Simulation summary

Q: What does r2SCAN+rVV10 give for the cubic ThRh₃(100)/cubic BaO(100) interface (remark: this method failed a lab check: work of separation)?
A: The work of separation per unit area is 1.56 J m⁻².